Simulation summary

Compound & System & Method & Remark & Result \\
\hline
substitutional H atom in the top layer of Ru(0001) & H against the vacancy wall, formation of the vacancy counted & RPBE on rescaled rev-vdW-DF2 geometries & the same calculation in rev-vdW-DF2 missed its lab check on pure metals & substitution energy (H taken from gaseous ½ H2, Ru returned to solid Ru) 0.96 eV; segregation energy (from the like site 4.2 Å deep, negative if this site is favored) -1.54 eV \\
H-substituted TaSi$_{2}$(10-12) (Si-terminated, one Si → H, site depth 1.9 Å) & H against the vacancy wall, formation of the vacancy counted & RPBE on rescaled rev-vdW-DF2 geometries & the same calculation in rev-vdW-DF2 missed its lab check on pure metals; metastable, as a structure with a displaced host atom lies over 1 eV lower & substitution energy (H taken from gaseous ½ H2, Si returned to solid Si) 2.55 eV; segregation energy (from the like site 4.2 Å deep, negative if this site is favored) 0.12 eV \\
silicon in place of an hafnium atom in amorphous Hf$_{41}$Si$_{11}$N$_{48}$ & averaged over the different sites & PBEsol on r²SCAN geometries & not checked against measurements; a learned potential made the glass & substitution energy (against bulk Si and bulk Hf) 2.65 eV \\
Ta-for-N substitution at one site in the top plane of the N-terminated epsilon-TaN(10-11) surface & Ta does not stay on-site when relaxed & RPBE on rescaled rev-vdW-DF2 geometries & the same calculation in rev-vdW-DF2 missed its lab check on pure metals & substitution energy (Ta taken from solid Ta, N returned to gaseous NH3 minus 3/2 H2) 3.53 eV \\
single Ir-for-Si substitution 3.0 Å under the mixed Co–Si termination of CoSi(100) & - & rev-vdW-DF2 & this method missed its lab check on pure metals; the clean slab may be magnetic & substitution energy (Ir taken from solid Ir, Si returned to solid Si) 2.41 eV \\
substitutional Sc atom in the top layer of W(110) & - & BEEF-vdW on rescaled rev-vdW-DF2 geometries & the same calculation in rev-vdW-DF2 missed its lab check on pure metals & substitution energy (Sc taken from solid Sc, W returned to solid W) -1.02 eV; segregation energy (from the like site 4.4 Å deep, negative if this site is favored) -1.10 eV \\
one Si solute atom at a substitutional site 1.7 Å under the FM Ni(100) surface & - & r²SCAN+rVV10 on rescaled rev-vdW-DF2 geometries & the same calculation in rev-vdW-DF2 missed its lab check on pure metals & substitution energy (Si taken from solid Si, Ni returned to ferromagnetic solid Ni) -1.49 eV; segregation energy (from the like site 5.2 Å deep, negative if this site is favored) 0.07 eV \\
Pd_Nb defect 1.2 Å beneath the Si-terminated (10-12) surface of NbSi$_{2}$ & - & BEEF-vdW on rescaled rev-vdW-DF2 geometries & the same calculation in rev-vdW-DF2 missed its lab check on pure metals & substitution energy (Pd taken from solid Pd, Nb returned to solid Nb) 0.56 eV; segregation energy (from the like site 4.1 Å deep, negative if this site is favored) -1.29 eV \\
substitutional Zn at the Mo site 2.3 Å below the Mo/Si-terminated (110) surface of tetragonal MoSi$_{2}$ & - & BEEF-vdW on rescaled rev-vdW-DF2 geometries & the same calculation in rev-vdW-DF2 missed its lab check on pure metals & substitution energy (Zn taken from solid Zn, Mo returned to solid Mo) 3.52 eV; segregation energy (from the like site 4.6 Å deep, negative if this site is favored) -0.28 eV \\
MnP-type RhSi(011) slab with one Zr-for-Si substitution 1.4 Å from its Si-terminated surface & unit cell with b < a < c & RPBE on rescaled rev-vdW-DF2 geometries & the same calculation in rev-vdW-DF2 missed its lab check on pure metals; a whole plane shifted sideways, so it may depend on the slab's size & substitution energy (Zr taken from solid Zr, Si returned to solid Si) 1.24 eV \\
substitutional Pd at a lattice site 0.7 Å below the stepped Rh(211) surface & - & rev-vdW-DF2 & this method missed its lab check on pure metals & substitution energy (Pd taken from solid Pd, Rh returned to solid Rh) -0.10 eV; segregation energy (from the like site 4.5 Å deep, negative if this site is favored) -0.40 eV \\
potassium in place of an tantalum atom in amorphous Ta$_{75}$Si$_{25}$ & averaged over the different sites & PBEsol on r²SCAN geometries & not checked against measurements; a learned potential made the glass & substitution energy (against bulk K and bulk Ta) 5.80 eV \\
Re on Zr's site in amorphous Ni50Zr50 & mean over sites & PBEsol on r²SCAN geometries & not checked against measurements; a learned potential made the glass; only 2 sites gave a value & substitution energy (against bulk Re and bulk Zr) 0.63 eV \\
single Rh-for-Si substitution 1.6 Å under the mixed Ni–Si termination of NiSi(010) & unit cell with b < a < c & rev-vdW-DF2 & this method missed its lab check on pure metals; a host atom moved far off its site & substitution energy (Rh taken from solid Rh, Si returned to solid Si) 0.68 eV; segregation energy (from the like site 5.0 Å deep, negative if this site is favored) -1.24 eV \\
silicon in place of an tungsten atom in amorphous Ta$_{40}$W$_{35}$Si$_{25}$ & averaged over the different sites & PBEsol on r²SCAN geometries & not checked against measurements; a learned potential made the glass; only 2 sites gave a value & substitution energy (against bulk Si and bulk W) -0.38 eV \\
Zn in place of one Si atom 5.4 Å below the Si-terminated C49-TiSi2(021) surface & axes a < c < b & r²SCAN+rVV10 on rescaled rev-vdW-DF2 geometries & the same calculation in rev-vdW-DF2 missed its lab check on pure metals; the real surface would probably be partly covered by its own adatoms & substitution energy (Zn taken from solid Zn, Si returned to solid Si) 0.52 eV \\
ruthenium replacing one silicon atom in the outermost layer of the (210) surface of TiSi terminated by silicon and titanium & b shortest, a longest axis (b < c < a) & r²SCAN+rVV10 on rescaled rev-vdW-DF2 geometries & the same calculation in rev-vdW-DF2 missed its lab check on pure metals & substitution energy (Ru taken from solid Ru, Si returned to solid Si) 1.86 eV; segregation energy (from the like site 5.0 Å deep, negative if this site is favored) 0.29 eV \\
Ga-substituted NiAl(100) (Al-terminated, one Al → Ga, site depth 2.9 Å) & - & r²SCAN+rVV10 on rescaled rev-vdW-DF2 geometries & the same calculation in rev-vdW-DF2 missed its lab check on pure metals; the clean slab may be magnetic & substitution energy (Ga taken from gaseous GaH3 minus 3/2 H2, Al returned to solid Al) -0.96 eV \\
titanium replacing one cobalt atom in the outermost layer of the (110) surface of CoSi$_{2}$ terminated by cobalt and silicon & - & r²SCAN+rVV10 on rescaled rev-vdW-DF2 geometries & the same calculation in rev-vdW-DF2 missed its lab check on pure metals & substitution energy (Ti taken from solid Ti, Co returned to ferromagnetic solid Co) 0.05 eV \\
Rh occupying a single Ru vacancy in CsCl-type RuSi, 0.2 Å below the mixed Ru–Si termination of the (110) surface & - & BEEF-vdW on rescaled rev-vdW-DF2 geometries & the same calculation in rev-vdW-DF2 missed its lab check on pure metals & substitution energy (Rh taken from solid Rh, Ru returned to solid Ru) -0.45 eV; segregation energy (from the like site 4.2 Å deep, negative if this site is favored) -0.42 eV \\
tantalum in place of an tungsten atom in amorphous Ta$_{40}$W$_{35}$Si$_{25}$ & averaged over the different sites & RPBE on r²SCAN geometries & not checked against measurements; a learned potential made the glass; only 2 sites gave a value & substitution energy (against bulk Ta and bulk W) -0.27 eV \\
germanium in place of an copper atom in amorphous Cu$_{50}$Ta$_{50}$ & averaged over the different sites & r2SCAN & not checked against measurements; a learned potential made the glass; only 2 sites gave a value & substitution energy (against bulk Ge and bulk Cu) -0.67 eV \\
Hf_Zr defect 4.6 Å beneath the Si-terminated (021) surface of ZrSi$_{2}$ & axes labelled so that c < a < b & RPBE on rescaled rev-vdW-DF2 geometries & the same calculation in rev-vdW-DF2 missed its lab check on pure metals & substitution energy (Hf taken from solid Hf, Zr returned to solid Zr) 0.27 eV \\
substitutional Pd atom in the top layer of Nb(110) & - & BEEF-vdW on rescaled rev-vdW-DF2 geometries & the same calculation in rev-vdW-DF2 missed its lab check on pure metals & substitution energy (Pd taken from solid Pd, Nb returned to solid Nb) -1.06 eV; segregation energy (from the like site 4.6 Å deep, negative if this site is favored) -0.32 eV \\